Calculated properties

formula, symmetry, system, method, remark, result
"NH2- and NH-covered beta-phase Si3N4(0001) (6.0 and 6.0 per nm², respectively)", -, "adsorbed product of the step N-H* + RuCp2 → N-Ru(C5H5)* + CpH, θ = 0.67 nm⁻²", r2SCAN on r2SCAN+rVV10 geometries, the product may have lower forms, shift of the vacuum level by the adsorbate (relative to the adsorbate-free surface) 0.31 eV
gaseous RhBr, -, -, PBE0-D3(BJ), spin-orbit coupling is treated only roughly, dipole moment 4.94 D; HOMO energy -6.59 eV; computed HOMO-LUMO gap 3.28 eV; zero-point energy 1.5 kJ/mol; standard entropy at 298 K 262 J/(mol K); harmonic wavenumber of the strongest infrared band 258 cm-1
Ru(CH3C(CH)C(CH2)CH3)* on Ru(0001), -, -, RPBE//rev-vdW-DF2, the same calculation in rev-vdW-DF2 missed its lab check, "formation energy (against Ru(s), CH4(g) and H2(g)) 7.29 eV"
amorphous SiO2 surface model (OH coverage = 4.1 nm⁻²), -, "band of the O-H stretch of OH bonded to Si (one mode per cell) at the reacting site before the step O-H* + SiMe3(OEt) → O-SiMe3* + EtOH, cell area 1.5 nm²", GGA-PBEsol, "such values missed their lab check in r2SCAN+rVV10; one small patch, and a learned potential made the glass", harmonic wavenumber 3733 cm-1
ionizing collision of an electron with a free ClF molecule yielding Cl + F⁺ + 2e, -, -, CCSD(T)//ωB97X-D3(BJ), not checked against measurements, thermochemical threshold energy at 0 K 19.86 eV
Nb2AlC MAX phase, P63/mmc, r2SCAN structure, PBEsol + Boltzmann transport with a constant mean free path, the same calculation in r2SCAN missed its lab check; so anisotropic that a polycrystal's value can lie far from the mean, ordinary weak-field Hall coefficient at 295 K (negative if electron-like) (field along a) -2.23 ×10⁻¹⁰ m³/C; ordinary weak-field Hall coefficient at 295 K (negative if electron-like) (field along c) -0.805 ×10⁻¹⁰ m³/C; ordinary weak-field Hall coefficient at 295 K (negative if electron-like) (averaged over directions) -1.76 ×10⁻¹⁰ m³/C
HF(ads) → F(ads) + H(ads) on Mo(110) with 7.1 F atoms per nm² preadsorbed, -, surface cell area 1.12 nm², rev-vdW-DF2, "not checked against measurements; the layer rearranges into a higher form than its reference, and a lower one may exist; an adsorbed state may be short-lived", reaction energy (each species adsorbed separately) -1.12 eV
2H-tungsten disulfide, "P63/mmc, no. 194", "magnesium incorporated on the tungsten sublattice, best-case growth conditions for incorporation, μ_Mg = -3.38 eV and μ_W = -2.71 eV with the elemental standard states as zero", r2SCAN+rVV10 with HSE06 band edges, the defect may not keep this charge in a larger cell; not checked against measurements, formation energy with Fermi level at valence band top (charge +1) 4.13 eV
a-InGaO (In:Ga = 3:1), -, "O atom (neighbours Ga at 1.98 Å (which has 4 O), In at 2.13 Å (5 O), In at 2.24 Å (6 O), In at 2.25 Å (6 O); 2.62 Å from the defect) at an O vacancy holding two H (charge 0; as two H on metals; the missing O was bonded to 2 In and 2 Ga; nearest metals Ga at 2.1 Å, In at 2.1 Å, Ga at 2.2 Å, In at 2.5 Å and Ga at 3.3 Å)", HSE06 on r2SCAN geometries, such values missed their lab check; a learned potential made the glass, quadrupole coupling C_Q of ¹⁷O 2.31 MHz; field-gradient asymmetry η 0.37
cubic cobalt monosilicide, "P213, no. 198", "suspended 1 nm diameter [110]-oriented nanowire, wire stoichiometry Co23Si23, 46 atoms in the 1D unit cell", r²SCAN, "not checked against measurements; magnetic here, unlike the bulk, perhaps spuriously", excess energy over the bulk crystal (0 K) 0.624 eV/atom; excess energy per nominal surface area (0 K) 2.37 J/m²
process NbH2(g) + e⁻ → NbH(g) + H⁺(g) + 2e⁻, -, -, B2GP-PLYP-D3(BJ)//ωB97X-D3(BJ), not checked against measurements, thermochemical threshold energy at 0 K 16.23 eV
In2O3 in the amorphous state, -, "O atom (bonded to 3 In at 2.07 to 2.13 Å), defect-free, melt-quenched sample 1", LAK on r2SCAN geometries, such values missed their lab check; a learned potential made the glass, quadrupole coupling C_Q of ¹⁷O 3.55 MHz